Simulation summary

| Formula | Case | Functional | Remark | Passivation reaction energy (negative if exothermic) exchanging atoms with H2 molecules (Fermi level at mid-gap of GaN) [eV] |
|---|---|---|---|---|
| Si on Ga's site with added H near the interface of Si3N4 on the polar faces of GaN | 5.9 Å into the GaN from interface 1, the Ga face, (0001), of GaN against Si3N4 | HSE | one site in one model; the passivant doesn't stay bonded at the defect; not checked against measurements | 1.08 |